Task: estimate the rMGGAC result for GaAlPBi (Pmm2).
Answer: hole mass (harmonic mean over directions) 0.161 m_e

Q: What does DFT-r2SCAN give for LaCl2I (R-3m)?
A: The mean electron mass is 8.35 electron masses.

Q: What does PET-OMAD-S (machine-learned potential) give for Ga4InN4Sb (Cm, monoclinic)?
A: The elastic Debye temperature is 417.7 K.

Q: What does DFT-PBEsol give for P3PbSbSn2Zn (P1, triclinic) (-1% biaxial strain in the (100) plane) (remark: without LO-TO splitting)?
A: The top optical phonon is 333 cm⁻¹.

Task: estimate the DFT-PBEsol result for BaPdSn2 (R-3m, rhombohedral).
Answer: elastic Debye temperature 213.3 K

Q: What does DFT-HSE06 give for Ag3AuLa2 (Pmm2, orthorhombic) (at 4 GPa)?
A: The calculated band gap is 0.0 eV.

Task: estimate the PET-OMat-S (machine-learned potential) result for IrPtNi2Ge2 (P4mm).
Answer: volume 14 Å³ per atom

Q: What does optB88-vdW give for YMnSi (P4/nmm)?
A: The density of states within about 0.2 eV of the Fermi level is 0.842 states/eV per atom, the spin polarisation near the Fermi level is -38.21 % and the largest spin moment on one atom is 1.959 μB.